Task: estimate the transition-state theory on rev-vdW-DF2//r²SCAN+rVV10 result for the reaction O-[C4H12NSi]* + Hf(NO3)4 → O-Hf(NO3)3* + [C4H12NSi]NO3 at a full inhibitor layer of bis(dimethylamino)dimethylsilane (bound by SiMe2(NMe2)2 + H* → SiC4H12N* + C2H7N; 2.1 per nm²), less one molecule per cell, on OH-terminated amorphous SiO2 (4.1 OH nm⁻²) (1.45 nm² periodic slab, gas held at 10 Pa) (remark: not checked against measurements; one patch of a glass that a learned potential made; the reference layer relaxed to a lower form; the slab has a lower form; with estimated vibrations).
Answer: log10 of the rate constant from the adsorbed state in s⁻¹ at 250 °C -7.7

Q: What does transition-state theory on rev-vdW-DF2//r²SCAN+rVV10 give for the reaction Mo(CO)6 → Mo(CO)5* + CO at a full inhibitor layer of butyltrihydroxysilane (bound by Si(nBu)(OH)3 + NH2* → SiC4H11O3* + NH3; 3.4 per nm²), less one molecule per cell, on amorphous Si3N4 surface with 4.3 NH2 nm⁻² and 4.3 NH nm⁻² (1.16 nm² periodic slab, gas held at 10 Pa) (remark: not checked against measurements; from a constrained structure, not a true saddle; its edge-sharing tetrahedra may be unusually reactive; one patch of a glass that a learned potential made; the reference layer relaxed to a lower form; the slab has a lower form; with estimated vibrations)?
A: The log10 of the rate constant from the adsorbed state in s⁻¹ at 250 °C is -4.1.